η2-AlCu [C2/m, No. 12], Hg incorporated on the Al sublattice (next to 3 Al and 8 Cu), with 10% mercury | BLYP | density of states N(E) averaged over approximately E<sub>F</sub> ± 0.4 eV 0.227 states/eV per atom
tetragonal Ba<sub>2</sub>Rh<sub>3</sub>IrSn<sub>4</sub> [P-4m2, No. 115], neutral vacancy on the Rh sublattice (4-fold site), cell size N<sub>atoms</sub> = 30 | GGA-PBEsol | density of states N(E) averaged over approximately E<sub>F</sub> ± 0.4 eV 0.615 states/eV per atom
tetragonal NiCu<sub>6</sub>Zn [P4/mmm, No. 123] | DFT-LDA | density of states N(E) averaged over approximately E<sub>F</sub> ± 0.4 eV 0.357 states/eV per atom
tetragonal MgLa<sub>2</sub>Au<sub>3</sub>Ga<sub>4</sub> [P-4m2, No. 115], neutral vacancy on the La sublattice, cell size N<sub>atoms</sub> = 30 | HSE06 hybrid DFT | density of states N(E) averaged over approximately E<sub>F</sub> ± 0.4 eV 0.424 states/eV per atom
TmNi4Au [F-43m], silver replacing gold (Ag(Au)), substituted fraction x = 1/4 | GGA-PBEsol (remark: doubtful: the cells may be in different spin or electronic states, so their differences needn't come from the stated change) | density of states N(E) averaged over approximately E<sub>F</sub> ± 0.4 eV 2.062 states/eV per atom | spin polarization ratio near the Fermi energy -56.09 % | total spin magnetic moment of the cell 10.05 μB | largest atomic spin magnetic moment 1.582 μB
trigonal Ba<sub>3</sub>ScTi<sub>2</sub>O<sub>9</sub> [P-3m1, No. 164] | HSE06 hybrid DFT | density of states N(E) averaged over approximately E<sub>F</sub> ± 0.4 eV 0.239 states/eV per atom | spin polarization ratio near the Fermi energy -84.68 % | largest atomic spin magnetic moment 0.235 μB
rock-salt niobium carbide, Pt incorporated on the Nb sublattice, on 1 of 27 sublattice sites | HSE12s | density of states N(E) averaged over approximately E<sub>F</sub> ± 0.4 eV 0.318 states/eV per atom
Ni2AgTe3 [P-3m1], neutral Ag-on-Ni antisite (next to 6 Te), 36-atom cell | TM | density of states N(E) averaged over approximately E<sub>F</sub> ± 0.4 eV 0.343 states/eV per atom
tetragonal Sr<sub>2</sub>Pd<sub>4</sub>Zn<sub>3</sub>Al [P-4m2, No. 115], neutral vacancy on the Pd sublattice (site 1 of 3), cell size N<sub>atoms</sub> = 30 | r²SCAN+rVV10 | density of states N(E) averaged over approximately E<sub>F</sub> ± 0.4 eV 0.376 states/eV per atom
tetragonal La<sub>2</sub>CoAuC [P4/mmm, No. 123] | GGA-PBEsol | density of states N(E) averaged over approximately E<sub>F</sub> ± 0.4 eV 0.622 states/eV per atom | Voigt–Reuss–Hill shear modulus 41.28 GPa | aggregate Young's modulus Y (VRH) 109.4 GPa | elastic tensor component C<sub>11</sub> 181.5 GPa | elastic tensor component C<sub>12</sub> 57.22 GPa | elastic tensor component C<sub>13</sub> 46.60 GPa
PtTiNb2S8 [P3m1], Hf substituting for Nb (site 2 of 2), 1 in 8 | GFN1-xTB (tight binding) | density of states N(E) averaged over approximately E<sub>F</sub> ± 0.4 eV 0.930 states/eV per atom
Sc4Ir2In [R-3m], neutral In vacancy, 49-atom cell | SG4 | density of states N(E) averaged over approximately E<sub>F</sub> ± 0.4 eV 0.680 states/eV per atom
tetragonal Sr<sub>2</sub>Rh<sub>4</sub>InAs<sub>3</sub> [P-4m2, No. 115], neutral vacancy on the Rh sublattice (site 2 of 3), cell size N<sub>atoms</sub> = 30 | vdW-DF | density of states N(E) averaged over approximately E<sub>F</sub> ± 0.4 eV 0.607 states/eV per atom
ZrNi4Ga [F-43m], Pb substituting for Ga, 1 in 4 | MS0 | density of states N(E) averaged over approximately E<sub>F</sub> ± 0.4 eV 0.729 states/eV per atom
trigonal HfTiBr<sub>6</sub> [P-31m, No. 162], neutral interstitial H atom, cell size N<sub>atoms</sub> = 24 | r2SCAN meta-GGA | density of states N(E) averaged over approximately E<sub>F</sub> ± 0.4 eV 0.221 states/eV per atom | spin polarization ratio near the Fermi energy 35.14 % | total spin magnetic moment of the cell 2.903 μB | largest atomic spin magnetic moment 1.414 μB
monoclinic Y<sub>2</sub>PdAuAl<sub>4</sub> [Pm, No. 6] | r2SCAN meta-GGA | density of states N(E) averaged over approximately E<sub>F</sub> ± 0.4 eV 0.266 states/eV per atom
tetragonal Sc<sub>4</sub>FeCo<sub>3</sub> [I4/mmm, No. 139] | GGA-PBEsol | density of states N(E) averaged over approximately E<sub>F</sub> ± 0.4 eV 0.796 states/eV per atom
tetragonal NbMoSn<sub>4</sub> [I4/mcm, No. 140], Bi incorporated on the Sn sublattice, on 1 of 16 sublattice sites | r2SCAN meta-GGA | density of states N(E) averaged over approximately E<sub>F</sub> ± 0.4 eV 0.558 states/eV per atom
tetragonal Ta<sub>4</sub>IrCo [P4/mcc, No. 124], neutral vacancy on the Ta sublattice, cell size N<sub>atoms</sub> = 24 | N12 | density of states N(E) averaged over approximately E<sub>F</sub> ± 0.4 eV 0.949 states/eV per atom
monoclinic Mg<sub>3</sub>ScZr<sub>2</sub> [C2/m, No. 12], Hf incorporated on the Zr sublattice (next to 3 Mg, 3 Sc and 6 Zr), on 1 of 12 sublattice sites | r²SCAN+SOC | density of states N(E) averaged over approximately E<sub>F</sub> ± 0.4 eV 0.871 states/eV per atom
monoclinic Ca<sub>2</sub>Pd<sub>2</sub>In [C2/c, No. 15] | BEEF-vdW | density of states N(E) averaged over approximately E<sub>F</sub> ± 0.4 eV 0.463 states/eV per atom
monoclinic SnSTe [C2, No. 5], neutral Sn on the Te site (site 2 of 2), cell size N<sub>atoms</sub> = 24 | r²SCAN+SOC (remark: doubtful: the average over energy may be far from the value at the Fermi level itself, and can even change the other way) | density of states N(E) averaged over approximately E<sub>F</sub> ± 0.4 eV 0.188 states/eV per atom
orthorhombic CaAg<sub>4</sub>P<sub>2</sub> [Cmmm, No. 65] | GGA-PBEsol | density of states N(E) averaged over approximately E<sub>F</sub> ± 0.4 eV 0.253 states/eV per atom
cubic TaFe<sub>4</sub>Rh [F-43m, No. 216] | GGA-PBEsol | density of states N(E) averaged over approximately E<sub>F</sub> ± 0.4 eV 1.120 states/eV per atom | spin polarization ratio near the Fermi energy -3.95 % | largest atomic spin magnetic moment 1.693 μB